Calculated properties

At the DFT-PBEsol level, a neutral Fr self-interstitial in trigonal F6 Fr2 Nb1 (P-3m1) (27 atoms per supercell) shows an electronic DOS in a window of about ±0.4 eV centered on the Fermi energy of 0.681 states/eV per atom.
According to HISS, a neutral Ta vacancy (site 1 of 2) in orthorhombic C4 Ta3 Zr1 (Pmmm) (32 atoms per supercell) (remark: doubtful) has an electronic DOS in a window of about ±0.4 eV centered on the Fermi energy of 0.184 states/eV per atom.
At the HISS level, tetragonal Fe2 Ni3 Pt3 (I4_122) shows an electronic DOS in a window of about ±0.4 eV centered on the Fermi energy of 0.246 states/eV per atom, a spin polarization around the Fermi energy of -23.71 % and a maximum spin magnetic moment on a single atom of 3.570 μ_B.
According to DFT (LDA), a neutral Si vacancy (site 3 of 4) in orthorhombic Mo2 Si3 Ti3 (Amm2) (32 atoms per supercell) has an electronic DOS in a window of about ±0.4 eV centered on the Fermi energy of 0.794 states/eV per atom.
At the DFT-PBEsol level, neutral Ru on the Hf site (13-fold site) in hexagonal Al2 Hf6 Ru1 (P-62m) (27 atoms per supercell) shows an electronic DOS in a window of about ±0.4 eV centered on the Fermi energy of 0.894 states/eV per atom.
According to BLYP, a two-dimensional (2D) nanosheet of In1 Sb2 Se1 has an electronic DOS in a window of about ±0.4 eV centered on the Fermi energy of 0.424 states/eV per atom.
According to DFT-HSE06, a neutral Al vacancy (next to 4 Ag, 6 Al and 2 Cu) in Ag3Cu2Al5 (Cm) (30-atom cell) has an electronic DOS in a window of about ±0.4 eV centered on the Fermi energy of 0.201 states/eV per atom.
According to DFT-PBEsol, tetragonal Cu2 Sc1 Si2 (P4/nmm) has an electronic DOS in a window of about ±0.4 eV centered on the Fermi energy of 0.306 states/eV per atom.
According to DFT-PBEsol, monoclinic Nb1 Ni1 Te5 (P2_1/m) has an electronic DOS in a window of about ±0.4 eV centered on the Fermi energy of 0.346 states/eV per atom.
At the DFT-r2SCAN level, a neutral Ge vacancy (site 1 of 3) in hexagonal Cr6 Ge6 Zr1 (P6/mmm) (39 atoms per supercell) shows an electronic DOS in a window of about ±0.4 eV centered on the Fermi energy of 0.727 states/eV per atom.
At the DFT-r2SCAN level, a neutral Sn vacancy in trigonal Co1 Sn2 Y6 (P31m) (27 atoms per supercell) shows an electronic DOS in a window of about ±0.4 eV centered on the Fermi energy of 1.145 states/eV per atom.
At the DFT-r2SCAN level, Y4HfC5 (I4/m) shows an electronic DOS in a window of about ±0.4 eV centered on the Fermi energy of 0.638 states/eV per atom.
At the DFT-PBEsol level, a Ge atom occupying an Al lattice site (12-fold site) in G-phase Ti6Ni7Al16 (1 in every 16 substituted) shows an electronic DOS in a window of about ±0.4 eV centered on the Fermi energy of 0.429 states/eV per atom.
According to DFT-HSE06, a B atom occupying a Si lattice site in tetragonal cadmium silicon arsenide (P-4m2) (1 in every 8 substituted) has an electronic DOS in a window of about ±0.4 eV centered on the Fermi energy of 0.223 states/eV per atom.
At the AM05 level, a Zn atom occupying an Al lattice site (site 1 of 4) in tetragonal Al7 Co5 Cu2 (P4/mmm) (14.3% Zn-doped) shows an electronic DOS in a window of about ±0.4 eV centered on the Fermi energy of 0.432 states/eV per atom.
According to DFT-r2SCAN, an Ag atom occupying a Zn lattice site (site 1 of 3) in orthorhombic Al1 Au3 Ca2 Zn4 (C222) (1 in every 12 substituted) has an electronic DOS in a window of about ±0.4 eV centered on the Fermi energy of 0.380 states/eV per atom.
According to DFT-r2SCAN, monoclinic Fe1 Hf2 Ni6 (C2/m) has an electronic DOS in a window of about ±0.4 eV centered on the Fermi energy of 0.748 states/eV per atom, a spin polarization around the Fermi energy of -30.23 % and a maximum spin magnetic moment on a single atom of 2.740 μ_B.
According to WC, a two-dimensional (2D) nanosheet of Se8 Ta1 Zr3 has an electronic DOS in a window of about ±0.4 eV centered on the Fermi energy of 0.327 states/eV per atom.
According to DFT-r2SCAN, monoclinic Al1 C2 Ge13 (Cm) (dopants on nearby sites) has an electronic DOS in a window of about ±0.4 eV centered on the Fermi energy of 0.131 states/eV per atom and a binding energy E_b of the defect pair (negative for attraction) of 0.875 eV.
According to DFT-r2SCAN, Sc2NiPtPd2ZnCd (I212121) has an electronic DOS in a window of about ±0.4 eV centered on the Fermi energy of 0.469 states/eV per atom and an E_mix (ref. Sc2Pt2Pd2ZnCd and Sc2Ni2Pd2ZnCd, both P-4m2) of 6.947 meV atom⁻¹.
According to r2SCAN+rVV10, Pd substituting for Ir (site 1 of 3) in Y2Ir4CoSi3 (P-4m2) (1 in 16) has an electronic DOS in a window of about ±0.4 eV centered on the Fermi energy of 0.465 states/eV per atom, a spin polarization around the Fermi energy of -0.64 %, a M_tot per cell of 7.726 μ_B and a maximum spin magnetic moment on a single atom of 2.008 μ_B.
According to DFT-r2SCAN, hexagonal B6 Hf1 Zr2 (P6/mmm) has an electronic DOS in a window of about ±0.4 eV centered on the Fermi energy of 0.093 states/eV per atom.
According to DFT-HSE06, hexagonal Ga3 Zr5 (P6_3/mcm) has an electronic DOS in a window of about ±0.4 eV centered on the Fermi energy of 0.648 states/eV per atom.
According to DFT-PBEsol, Zr substituting for Ti (4-fold site) in Ti8C5 (R-3m) (3.12% Zr) has an electronic DOS in a window of about ±0.4 eV centered on the Fermi energy of 0.506 states/eV per atom.